Formula & Symmetry & Case & Method & Remark & Result \\
\hline
W$_3$Pd$_2$ & I4/mmm, No. 139 & +3% biaxial strain in the (110) plane & DFT (PBEsol) & - & volume 15.2 Å³/atom \\
Ag$_2$Te$_2$O$_7$ & Imma, No. 74 & +1.5% biaxial strain in the (001) plane, other dimensions held & DFT (r2SCAN) & - & energy relative to the unstrained cell 5.367 meV/atom; mean in-plane stress, positive in tension 4.724 GPa \\
Cu$_2$CdGeSe$_2$Te$_2$ & Fmm2, No. 42 & - & PET-OMat-S (machine-learned potential) & - & volume 26.6 Å³/atom \\
Pb$_4$GaTaO$_8$ & Cmmm, No. 65 & at 2 GPa & PET-MAD-S 1.6 (machine-learned potential) & - & volume 14.1 Å³/atom \\
TiAu$_6$Sn & C2/m, No. 12 & - & DFT (r2SCAN) & - & volume 18.0 Å³/atom \\
Mg$_2$HfGeO$_6$ & R3, No. 146 & - & MN12-SX & - & calculated smallest direct gap 5.928 eV \\
V$_2$GaGe & P6$_3$/mmc, No. 194 & - & DFT (PBEsol) & without LO-TO splitting & top optical phonon 348 cm-1 \\
Y4SnAsS2 & P2/m & - & hybrid DFT (HSE06) & - & energy of formation -1.75 eV/atom \\
cubic barium disilicide & - & -1.5% biaxial strain in the (001) plane & SevenNet-0 (machine-learned potential) & - & energy relative to the unstrained cell 0.281 meV/atom; mean in-plane stress, positive in tension -0.181 GPa \\
pyrite-type MgSe$_2$ & Pa$\bar{3}$, No. 205 & - & PET-OMat-S (machine-learned potential) & - & volume 23.1 Å³/atom \\
Nb6NiPt & Pm-3 & - & r²SCAN+rVV10 & - & volume 16.7 Å³/atom \\
W$_3$Se$_4$ & P6$_3$/m, No. 176 & - & r²SCAN+SOC & - & calculated band gap 0.00 eV \\
Zr$_4$MnCu & P4/mmm, No. 123 & - & PET-OMat-S (machine-learned potential) & - & elastic constant C44 17.33 GPa; Poisson's ratio (Hill average) 0.384; longitudinal speed of sound in a polycrystal 4.458 km/s; transverse speed of sound in a polycrystal 1.933 km/s; elastic Debye temperature 244.2 K \\
Ba$_4$Hf$_3$RuO$_{12}$ & P4/mmm, No. 123 & - & DFT (r2SCAN) & - & volume 14.1 Å³/atom \\
In$_2$Te$_2$S$_3$ & C2/m, No. 12 & - & HSE06+D3 & - & volume 29.2 Å³/atom \\
Ca$_2$NiAu$_3$Ga$_4$ & P$\bar{4}$m2, No. 115 & +3.6% biaxial strain in the (100) plane & PBEsol+DMFT & - & largest lasting moment of a d shell in the paramagnet 0.108 μB; largest instantaneous moment of a d shell 0.968 μB; mass enhancement of the quasiparticles 1.102 \\